Computed values

Compound & Space group & Method & Remark & Hole mass (harmonic mean over directions) [m_e] \\
\hline
AgAuN$_{2}$O$_{6}$ & P2, No. 3 & PBEsol & doubtful & 1.756 \\